DFT results

crystal  symmetry  method  result
MgAg14Al  Amm2  PBEsol  a-axis lattice constant 9.265 Å; b-axis lattice constant 5.943 Å; unit cell dimension c 9.676 Å
BaIn$_4$P$_4$Sr  P2/m  r2SCAN0  calculated E$_g$ 1.51 eV